Computed values

At the r2SCAN+rVV10 level, CsGeBrF2 (space group P2_1/m) shows an EFG tensor eigenvalue Vzz for F of 10.6 ×10²¹ V/m² and a η of the EFG at F of 0.04. At the r2SCAN level, KBe4P3 (space group P4/mmm) shows a ΔEf of -0.47 eV atom⁻¹. According to r2SCAN+rVV10, Ta2NbSe2S4 (space group P3m1) has a per-atom electron population of the occupied Ta(5d) states of 3.8, a per-atom electron population of the occupied Nb(4d) states of 4.1, a mean energy of the filled niobium 4d states measured from the Fermi level of -2.82 eV, a per-atom electron population of the occupied Se(4p) states of 4.3, a mean energy of the filled selenium 4p states measured from the Fermi level of -2.85 eV and a per-atom electron population of the occupied S(3p) states of 4.4. According to r2SCAN+rVV10, Au2GaAlSe4 (space group I-4) has an average Bader volume of Au of 26.2 Å^3, an average Bader volume of Ga of 14.6 Å^3, an average Bader volume of Al of 6.5 Å^3 and an average Bader volume of Se of 29.7 Å^3. At the HSE06 level, BaTe2 (barium ditelluride) (space group C2/c) shows a theoretical minimum direct band gap of 1.06 eV, a theoretical band-gap energy (incl. SOC) of 0.84 eV and a theoretical smallest same-k valence-to-conduction gap with SOC of 0.92 eV. According to r2SCAN, Cs2Ga2O(BO3)2 (space group P2_1/c) has a C11 of 51.1 GPa, a C12 of 28.4 GPa, a C13 of 15.8 GPa, a C22 of 58.3 GPa, a C23 of 32.3 GPa and a C33 of 63.3 GPa. According to r2SCAN+rVV10, FrAcSe2 (space group R-3m) has a me* in the ab plane of 0.49 m_0 and a me* along c of 0.57 m_0. According to r2SCAN, LaScCu2As4 (space group P4mm) has a ΔEf of -0.86 eV atom⁻¹. According to r2SCAN, Ta3Nb6Pt (space group P2_1/m) has a resistivity–mean free path product along the worst axis of 17.4 ×10⁻¹⁶ Ω m². At the r2SCAN+rVV10 shifted to the HSE06 gap level, TlInP2S7 (space group C2) shows a refractive index extrapolated to infinite wavelength of 2.38, a high-frequency relative permittivity of 5.66, an optical constant n at 589 nm of 2.51, a Δn(λ → ∞) of 0.061, a 589 nm birefringence of 0.083 and an Abbe value of 14. At the HSE06 level, MnI3 (manganese(III) iodide) (space group C2/m) shows a theoretical bandgap Eg for a single spin orientation of 3.26 eV. According to r2SCAN, Y3Pt8Ag (space group R3m) has a N_4d(EF) of Y in states/(eV·Y atom) of 0.42, a N_5d(EF) of Pt in states/(eV·Pt atom) of 0.43 and a N_4d(EF) of Ag in states/(eV·Ag atom) of 0.030. According to r2SCAN+rVV10, Cs6HgBr5 (space group C2/m) has a cell volume per atom of 48.5 Å³/atom. At the r2SCAN+rVV10 level, Cs3Rb4NaCl8 (space group R-3m) shows a ΔEf of -2.23 eV atom⁻¹. According to r2SCAN+rVV10, In5GaBr6 (space group C2/m) has a theoretical minimum direct band gap of 1.18 eV. At the r2SCAN+U level, SrFeO3 (strontium ferrate(IV)) (space group P2_1/m) shows a cell volume per atom of 14.8 Å³/atom.